DFT results

| formula | space group | case | theory | result |
|---|---|---|---|---|
| Hg2CdTe2Se | Cmc21, no. 36 | interstitial F (F(i)) | the study of a defect (r2SCAN+rVV10, against HSE06's band edges) | defect formation energy E_f (E_F at midgap, most favorable chemical potentials) 1.13 eV; energy to form the interstitial from its elemental reservoir at a mid-gap Fermi level -2.03 eV |
| Sr3GaP3 | Cmce | face: (2 0 1) | r2SCAN+rVV10, with faces that a learned potential relaxed and DFT didn't | 5 nm particle formation energy from slabs optimized with a machine learning potential rather than DFT -1.044 eV atom⁻¹ |
| Li6Hg2O | Fm-3m, no. 225 | - | r2SCAN | G 13 GPa; elastic modulus 33 GPa |
| In5Bi2Sb | I4/mcm | no spin | r2SCAN+rVV10 | E_form 0.03 eV atom⁻¹ |